Simulation summary

K3B6O10Br (space group R3m), Be on B's site, site 9b at 0.25 0.75 0.34, in the growth that favours it most
functional: r2SCAN with HSE06 band edges
remark: further charges may be stable
formation energy in the 0 charge state with the Fermi level at the valence band maximum: 0.83 eV
formation energy in the -1 charge state with the Fermi level at the valence band maximum: 2.82 eV

monoclinic HfO2 (space group P21/c), S on O's site next to interstitial Li
functional: HSE06
remark: some electrons of S_O–Li_i(-1) may be the host's own; a level of S_O–Li_i may be missing
magnetic moment (q = -1): 0 μ_B

ordered YMg0.25Zn0.75 (001) surface (space group Pmmm, No. 47), YMg-terminated, with Zn beneath and, on the other side, Zn-terminated, with Y beneath
functional: r²SCAN
surface energy averaged over both terminations: 1.08 J/m^2
half the trace of the mean surface stress tensor (tensile positive): 1.0 N/m

ordered W0.5Mo0.5S2 (0001) surface (space group P-3m1, No. 164), S-terminated, with Mo, S, S and W beneath, from the bulk band edges
functional: HSE06
electron affinity (EA): 4.22 eV

KScO2 (10-14) surface (space group R-3m, No. 166), O-terminated, with KSc beneath, from the bulk band edges
functional: HSE06
electron affinity (EA): -0.44 eV

Ba3Zn5In2O11 (space group F-43m), (100) surface, ending in half a plane of Zn over Ba, from the bulk band edges
functional: r²SCAN
electron affinity (EA): 1.63 eV

ReSeS (space group P-1)
functional: r2SCAN+rVV10
exfoliation energy: 21.2 meV/Å^2
E_exf: 67 meV atom⁻¹
monolayer E_vac − E_VBM: 5.73 eV

zincblende indium monoantimonide (100) surface, terminated by half a layer of In, with Sb beneath, from the bulk band edges
functional: r2SCAN+rVV10
ionization potential: 4.49 eV
expt.: InSb (F-43m): ionisation energy 4.77 eV

alpha-LiAlSi2O6, lithium-site vacancy
functional: r2SCAN with HSE06 band edges
remark: further charges may be stable
acceptor ionization energy (0/1−): 1.74 eV
E_CBM - E(0/1−): 5.81 eV

TaNiGe (001) surface (space group Pnma, No. 62), Ni-terminated, with Ge beneath
functional: r²SCAN
surface relaxation Δz of the outer Ni atoms (relative to the slab center, outward positive): -0.17 Å

barytocalcite Ba0.5Ca0.5CO3, calcium self-interstitial
functional: HSE06
remark: further charges may be stable
E(2+/1+) - E_VBM: 3.72 eV
E_CBM - E(2+/1+): 3.01 eV
E(1+/0) - E_VBM: 4.22 eV
donor ionization energy (1+/0): 2.50 eV

Cs2Zn(N3)4 (space group Pca21), (100) surface, ending in Cs over 3 N, from the bulk band edges
functional: HSE06
electron affinity (EA): -0.12 eV

Hf2TeS6 (space group C2/m, No. 12), hafnium-site nickel
functional: r2SCAN+rVV10 with HSE06 band edges
acceptor ionization energy (0/1−): 0.52 eV
E_CBM - E(0/1−): 1.23 eV
E(1−/2−) - E_VBM: 0.77 eV
E_CBM - E(1−/2−): 0.98 eV

monoclinic aluminum orthoniobate (space group C2/m, No. 12), niobium-site vacancy
functional: HSE06
acceptor ionization energy (0/1−): 1.88 eV
E_CBM - E(0/1−): 3.24 eV
E(1−/2−) - E_VBM: 2.92 eV
E_CBM - E(1−/2−): 2.19 eV

Sr2GeF8 (20-1) surface (space group C2/m, No. 12), F-terminated, with F and Sr beneath, from the bulk band edges
functional: HSE06
electron affinity (EA): 3.04 eV

ErGa (110) surface (space group Cmcm, No. 63), Er-terminated, with Ga beneath
functional: r²SCAN
work function φ: 2.44 eV